Computed values

Within r2SCAN+U, CrGe2O6 (Amm2) (remark: the magnetic order is undecided) is found to have a largest site-resolved magnetic moment of 1.83 Bohr magnetons and an energy by which FM order is favored over the best competing order of 0.0 meV per magnetic atom.
tetragonal CuF4Sr (I4/mcm) was studied in PBEsol, where its largest site-resolved magnetic moment equals 0.70 Bohr magnetons, its saturation magnetization equals 0.00 T and its energy by which FM order is favored over the best competing order equals -3 meV per magnetic atom.